DFT results

GGA-PBEsol run on polar orthorhombic (Pca21) ZrO2 with Zn on 6.25% of the cation sites and compensating vacancies on 3.12% of the O sites, stress-free, one quasi-random Zr30Zn2O62 cell (remark: not checked against measurements) finished: unit-cell dimension a = 5.233 Å, unit-cell parameter b = 5.054 Å, c-axis length = 5.087 Å
GGA-PBEsol run on zinc blende GaN doped with 8.33% In on the cation sites, unstressed, disorder represented by a single Ga₄₄In₄N₄₈ quasirandom cell (remark: not checked against measurements) finished: unit-cell dimension a = 4.538 Å